Calculated properties

We ran ωB97M-V//ωB97X-D3(BJ) on gaseous GaMe2(OAc) (name: (acetato)dimethylgallium) (remark: the ion is at best metastable) and found that its ⟨r²⟩^(1/2) of the extra electron's orbital in the rearranged anion is 2.1 Å. When gaseous Ru(allyl)Cl(CO)3 (name: (allyl)tricarbonylchlororuthenium) is calculated with ωB97M-V//ωB97X-D3(BJ), the ⟨r²⟩^(1/2) of the extra electron's orbital in the rearranged anion is 2.0 Å.